DFT results

* non-crystalline In–Ga–Zn oxide with [In]:[Ga]:[Zn] = 3:1:2, O atom (bonded to 2 In and 1 Ga; 2.78 Å from the defect) at an O vacancy with one H 2.0 Å away (charge -1; as H on metal; the missing O was bonded to 3 In; the metals nearest to the vacant site are In at 1.7 Å, In at 1.7 Å, In at 2.2 Å, Ga at 3.6 Å and Ga at 3.6 Å): DFT-r2SCAN (remark: such values missed their lab check; a learned potential made the glass; metals trap two of the electrons, and in HSE06 such forms are almost never as stable as charge +1) quadrupole coupling C_Q of ¹⁷O 4.58 MHz, field-gradient asymmetry η 0.51
* non-crystalline In–Ga–Zn oxide with [In]:[Ga]:[Zn] = 5:1:6, O atom (bonded to 1 In and 3 Zn at 1.96 to 2.12 Å), no defects, quench #5: DFT-r2SCAN (remark: such values missed their lab check; a learned potential made the glass) quadrupole coupling C_Q of ¹⁷O 2.11 MHz, field-gradient asymmetry η 0.09
* non-crystalline In-Zn oxide of metal composition In:Zn = 1:1, O atom (bonded to 3 In and 1 Zn; 3.03 Å from the defect) at an O vacancy (charge 0; the missing O was bonded to 2 In and 2 Zn; nearest metals In at 1.7 Å, In at 2.0 Å, Zn at 2.1 Å, Zn at 2.5 Å and In at 3.6 Å): DFT-r2SCAN (remark: such values missed their lab check; a learned potential made the glass) quadrupole coupling C_Q of ¹⁷O 2.37 MHz, field-gradient asymmetry η 0.06
* non-crystalline In–Ga–Zn oxide with [In]:[Ga]:[Zn] = 3:2:1, O atom (bonded to 4 In; 3.17 Å from the defect) at interstitial H (charge -1; as H on metal; nearest metals In at 1.8 Å, In at 2.2 Å, Ga at 3.0 Å, Zn at 3.6 Å and In at 3.7 Å): HSE06 on r2SCAN geometries (remark: such values missed their lab check; a learned potential made the glass; usually not the lowest form at this charge; includes a lasting rearrangement of the glass) quadrupole coupling C_Q of ¹⁷O -3.25 MHz
* non-crystalline Ga-Zn oxide of metal composition Ga:Zn = 2:1, O atom (bonded to 2 Ga and 1 Zn; 3.71 Å from the defect) at interstitial H (charge -1; as a hydroxyl; nearest metals Zn at 2.3 Å, Ga at 2.4 Å, Ga at 2.5 Å, Zn at 2.6 Å and Ga at 3.3 Å): LAK on r2SCAN geometries (remark: such values missed their lab check; a learned potential made the glass; it may ionize in a larger cell; metals trap two of the electrons) quadrupole coupling C_Q of ¹⁷O 3.72 MHz
* a-In2O3, O atom (bonded to 4 In; 3.82 Å from the defect) at interstitial H (charge -1; as a hydroxyl; nearest metals In at 2.5 Å, In at 2.7 Å, In at 2.8 Å, In at 2.9 Å and In at 2.9 Å): HSE06 on r2SCAN geometries (remark: such values missed their lab check; a learned potential made the glass; it may ionize in a larger cell; metals trap two of the electrons, and in HSE06 such forms are almost never as stable as charge +1; includes a lasting rearrangement of the glass) quadrupole coupling C_Q of ¹⁷O 1.36 MHz
* non-crystalline In-Ga oxide of metal composition In:Ga = 1:5, O atom (bonded to 1 In and 2 Ga at 1.80 to 2.18 Å) (the 3rd highest in coupling of 3 such), no defects, quench #4: HSE06 on r2SCAN geometries (remark: such values missed their lab check; a learned potential made the glass) quadrupole coupling C_Q of ¹⁷O 5.06 MHz
* amorphous In-Ga-Zn oxide (In:Ga:Zn = 3:1:1), O atom (bonded to 3 In and 1 Zn; 2.50 Å from the defect) at an O vacancy (charge 0; the missing O was bonded to 2 In and 2 Zn; nearest metals Zn at 1.6 Å, Zn at 1.8 Å, In at 1.8 Å, In at 2.5 Å and Zn at 3.7 Å): HSE06 on r2SCAN geometries (remark: such values missed their lab check; a learned potential made the glass) quadrupole coupling C_Q of ¹⁷O -2.54 MHz
* non-crystalline In-Ga oxide of metal composition In:Ga = 2:1, O atom (bonded to 3 In and 1 Ga at 1.89 to 2.36 Å), no defects, quench #8: HSE06 on r2SCAN geometries (remark: such values missed their lab check; a learned potential made the glass) quadrupole coupling C_Q of ¹⁷O -2.49 MHz
* amorphous Ga-Zn oxide (Ga:Zn = 5:1), O atom (bonded to 3 Ga; 3.94 Å from the defect) at an O vacancy holding one H (charge -1; as H on metal; the missing O was bonded to 3 Ga; nearest metals Ga at 1.6 Å, Ga at 1.7 Å, Ga at 2.2 Å, Ga at 3.2 Å and Ga at 3.3 Å): HSE06 on r2SCAN geometries (remark: such values missed their lab check; a learned potential made the glass; metals trap two of the electrons) quadrupole coupling C_Q of ¹⁷O 6.19 MHz
* non-crystalline In-Zn oxide of metal composition In:Zn = 1:5, O atom (bonded to 2 In and 1 Zn; 3.62 Å from the defect) at an O vacancy (charge 0; the missing O was bonded to 1 In and 3 Zn; nearest metals Zn at 1.5 Å, Zn at 2.0 Å, Zn at 2.4 Å, In at 2.5 Å and Zn at 3.1 Å): LAK on r2SCAN geometries (remark: such values missed their lab check; a learned potential made the glass) quadrupole coupling C_Q of ¹⁷O 5.15 MHz
* amorphous In-Ga-Zn oxide (In:Ga:Zn = 2:3:1), O atom (bonded to 1 In and 2 Ga; 3.88 Å from the defect) at an O vacancy (charge +2; the missing O was bonded to 4 In; nearest metals In at 2.0 Å, In at 2.3 Å, In at 2.3 Å, In at 2.4 Å and Ga at 3.8 Å): LAK on r2SCAN geometries (remark: such values missed their lab check; a learned potential made the glass; includes a lasting rearrangement of the glass) quadrupole coupling C_Q of ¹⁷O 5.06 MHz
* non-crystalline In–Ga–Zn oxide with [In]:[Ga]:[Zn] = 1:1:2, O atom (bonded to 3 In and 1 Zn; 2.63 Å from the defect) at an O vacancy holding two H (charge 0; as two H on metals; the missing O was bonded to 1 In, 1 Ga and 2 Zn; nearest metals In at 2.1 Å, Zn at 2.1 Å, Zn at 2.1 Å, Ga at 2.5 Å and Zn at 3.4 Å): DFT-r2SCAN (remark: such values missed their lab check; a learned potential made the glass) quadrupole coupling C_Q of ¹⁷O 1.55 MHz, field-gradient asymmetry η 0.47
* a-Ga2O3, O atom (neighbours Ga at 1.84 Å (which has 4 O), Ga at 1.89 Å (5 O), Ga at 2.13 Å (5 O); 2.47 Å from the defect) at an O vacancy with one H 2.9 Å away (charge -1; as H on metal; the missing O was bonded to 3 Ga; the metals nearest to the vacant site are Ga at 1.3 Å, Ga at 1.6 Å, Ga at 2.6 Å, Ga at 3.5 Å and Ga at 3.5 Å): HSE06 on r2SCAN geometries (remark: such values missed their lab check; a learned potential made the glass; metals trap two of the electrons) quadrupole coupling C_Q of ¹⁷O -3.10 MHz, field-gradient asymmetry η 0.85
* amorphous In-Ga oxide (In:Ga = 1:2), O atom (bonded to 2 In and 1 Ga; 3.46 Å from the defect) at an O vacancy holding one H (charge -1; as H on metal; the missing O was bonded to 1 In and 2 Ga; nearest metals Ga at 1.7 Å, Ga at 1.9 Å, In at 2.2 Å, In at 3.2 Å and Ga at 3.5 Å): HSE06 on r2SCAN geometries (remark: such values missed their lab check; a learned potential made the glass; the structure isn't a minimum in HSE06; metals trap two of the electrons, and in HSE06 such forms are almost never as stable as charge +1) quadrupole coupling C_Q of ¹⁷O 5.45 MHz
* non-crystalline In–Ga–Zn oxide with [In]:[Ga]:[Zn] = 1:1:4, O atom (bonded to 2 In and 2 Zn; 1.67 Å from the defect) at interstitial H (charge +1; as a hydroxyl; nearest metals Zn at 2.4 Å, Zn at 2.4 Å, Zn at 2.4 Å, Zn at 2.6 Å and In at 2.7 Å): DFT-r2SCAN (remark: such values missed their lab check; a learned potential made the glass; includes a lasting rearrangement of the glass) quadrupole coupling C_Q of ¹⁷O -1.79 MHz, field-gradient asymmetry η 0.23
* low-density a-InGaZnO4 model with ρ = 5.53 g·cm⁻³, O atom (bonded to 1 In, 2 Ga and 1 Zn; 3.61 Å from the defect) at two interstitial H from a split H2 (charge 0; as one H on metal and a hydroxyl; the metals nearest to either H are Zn at 1.6 Å, Ga at 2.4 Å, Zn at 2.5 Å, Ga at 2.6 Å and Zn at 2.7 Å): DFT-r2SCAN (remark: such values missed their lab check; a learned potential made the glass) quadrupole coupling C_Q of ¹⁷O -3.32 MHz, field-gradient asymmetry η 0.83
* amorphous Ga-Zn oxide (Ga:Zn = 1:5), O atom (bonded to 4 Zn at 1.93 to 1.97 Å), defect-free, quenched sample 7: HSE06 on r2SCAN geometries (remark: such values missed their lab check; a learned potential made the glass) quadrupole coupling C_Q of ¹⁷O 1.09 MHz
* non-crystalline In–Ga–Zn oxide with [In]:[Ga]:[Zn] = 2:1:1, O atom (bonded to 2 In, 1 Ga and 1 Zn; to 1 In, 1 Ga and 1 Zn without the defect; 2.54 Å from the defect) at an O vacancy with one H 3.7 Å away (charge -1; as H on metal; the missing O was bonded to 1 In, 1 Ga and 1 Zn; the metals nearest to the vacant site are In at 2.2 Å, In at 2.6 Å, Ga at 3.3 Å, Zn at 3.6 Å and Ga at 3.8 Å): HSE06 on r2SCAN geometries (remark: such values missed their lab check; a learned potential made the glass; it may ionize in a larger cell; metals trap two of the electrons, and in HSE06 such forms are almost never as stable as charge +1; includes a lasting rearrangement of the glass) quadrupole coupling C_Q of ¹⁷O -3.52 MHz
* non-crystalline In–Ga–Zn oxide with [In]:[Ga]:[Zn] = 2:1:2, O atom (bonded to 2 In, 1 Ga and 1 Zn; 3.32 Å from the defect) at interstitial H (charge +1; as a hydroxyl; nearest metals Zn at 2.4 Å, Zn at 2.4 Å, In at 2.5 Å, In at 2.6 Å and Ga at 2.7 Å): DFT-r2SCAN (remark: such values missed their lab check; a learned potential made the glass) quadrupole coupling C_Q of ¹⁷O 3.85 MHz, field-gradient asymmetry η 0.69
* amorphous In-Ga oxide (In:Ga = 3:1), O atom (bonded to 2 In and 1 Ga at 1.79 to 2.13 Å), defect-free, quenched sample 5: HSE06 on r2SCAN geometries (remark: such values missed their lab check; a learned potential made the glass) quadrupole coupling C_Q of ¹⁷O 5.83 MHz
* amorphous In-Ga oxide (In:Ga = 1:1), O atom (bonded to 3 Ga; 2.24 Å from the defect) at interstitial H (charge -1; as a hydroxyl; nearest metals Ga at 2.3 Å, Ga at 2.6 Å, In at 2.6 Å, In at 2.9 Å and Ga at 3.1 Å): DFT-r2SCAN (remark: such values missed their lab check; a learned potential made the glass; metals trap two of the electrons, and in HSE06 such forms are almost never as stable as charge +1; includes a lasting rearrangement of the glass) quadrupole coupling C_Q of ¹⁷O 6.29 MHz, field-gradient asymmetry η 0.18
* non-crystalline In–Ga–Zn oxide with [In]:[Ga]:[Zn] = 1:4:1, O atom (bonded to 3 Ga at 1.82 to 2.08 Å), no defects, quench #3: HSE06 on r2SCAN geometries (remark: such values missed their lab check; a learned potential made the glass) quadrupole coupling C_Q of ¹⁷O 6.51 MHz
* non-crystalline In–Ga–Zn oxide with [In]:[Ga]:[Zn] = 5:1:3, O atom (bonded to 2 In and 1 Zn; to 2 In and 2 Zn without the defect; 2.33 Å from the defect) at an O vacancy holding one H (charge -1; as H on metal; the missing O was bonded to 4 In; nearest metals In at 1.7 Å, In at 1.8 Å, In at 2.2 Å, In at 2.4 Å and Zn at 3.2 Å): DFT-r2SCAN (remark: such values missed their lab check; a learned potential made the glass; it may ionize in a larger cell; metals trap two of the electrons, and in HSE06 such forms are almost never as stable as charge +1) quadrupole coupling C_Q of ¹⁷O 4.73 MHz, field-gradient asymmetry η 0.42
* non-crystalline In–Ga–Zn oxide with [In]:[Ga]:[Zn] = 1:3:2, O atom (bonded to 2 Ga and 2 Zn; 3.24 Å from the defect) at an O vacancy (charge +2; the missing O was bonded to 1 In, 1 Ga and 2 Zn; nearest metals Ga at 1.9 Å, Zn at 2.3 Å, Zn at 2.3 Å, In at 2.8 Å and Zn at 3.4 Å): DFT-r2SCAN (remark: such values missed their lab check; a learned potential made the glass) quadrupole coupling C_Q of ¹⁷O 2.75 MHz, field-gradient asymmetry η 0.85
* non-crystalline Ga-Zn oxide of metal composition Ga:Zn = 1:2, O atom (of a hydroxyl; neighbours Zn at 1.93 Å (which has 4 O), Zn at 1.97 Å (3 O); H at 0.971 Å; 0.97 Å from the defect) at interstitial H (charge -1; as a hydroxyl; nearest metals Zn at 2.4 Å, Zn at 2.5 Å, Zn at 2.6 Å, Zn at 2.6 Å and Ga at 3.2 Å): DFT-r2SCAN (remark: such values missed their lab check; a learned potential made the glass; metals trap two of the electrons, and in HSE06 such forms are almost never as stable as charge +1; includes a lasting rearrangement of the glass) quadrupole coupling C_Q of ¹⁷O -6.66 MHz, field-gradient asymmetry η 0.36
* amorphous Ga-Zn oxide (Ga:Zn = 1:1), O atom (bonded to 2 Ga and 1 Zn; 3.74 Å from the defect) at an O vacancy (charge 0; the missing O was bonded to 1 Ga and 2 Zn; nearest metals Ga at 1.4 Å, Zn at 1.5 Å, Zn at 1.8 Å, Ga at 3.3 Å and Ga at 3.4 Å): HSE06 on r2SCAN geometries (remark: such values missed their lab check; a learned potential made the glass) quadrupole coupling C_Q of ¹⁷O 5.44 MHz
* amorphous In-Zn oxide (In:Zn = 5:1), O atom (bonded to 4 In; 2.98 Å from the defect) at an O vacancy holding two H (charge +2; as one H on metal and a hydroxyl; the missing O was bonded to 2 In and 1 Zn; nearest metals Zn at 1.9 Å, In at 2.3 Å, In at 2.5 Å, Zn at 2.7 Å and In at 3.4 Å): HSE06 on r2SCAN geometries (remark: such values missed their lab check; a learned potential made the glass) quadrupole coupling C_Q of ¹⁷O -2.58 MHz
* non-crystalline In-Zn oxide of metal composition In:Zn = 1:2, O atom (bonded to 1 In and 3 Zn at 1.90 to 2.14 Å), no defects, quench #3: HSE06 on r2SCAN geometries (remark: such values missed their lab check; a learned potential made the glass; the sign means little, as η is near 1) quadrupole coupling C_Q of ¹⁷O -1.51 MHz
* non-crystalline In–Ga–Zn oxide with [In]:[Ga]:[Zn] = 1:2:1, O atom (bonded to 3 Ga; 3.26 Å from the defect) at interstitial H (charge +1; as a hydroxyl; nearest metals Ga at 2.5 Å, Zn at 2.5 Å, Zn at 2.6 Å, In at 2.8 Å and Ga at 3.0 Å): DFT-r2SCAN (remark: such values missed their lab check; a learned potential made the glass) quadrupole coupling C_Q of ¹⁷O 6.37 MHz, field-gradient asymmetry η 0.15
* amorphous In-Ga-Zn oxide (In:Ga:Zn = 4:1:1), O atom (bonded to 2 In and 1 Zn; 3.14 Å from the defect) at an O vacancy holding two H (charge 0; as two H on metals; the missing O was bonded to 3 In and 1 Zn; nearest metals In at 2.2 Å, Zn at 2.2 Å, In at 2.3 Å, In at 2.5 Å and Ga at 3.2 Å): HSE06 on r2SCAN geometries (remark: such values missed their lab check; a learned potential made the glass) quadrupole coupling C_Q of ¹⁷O 5.70 MHz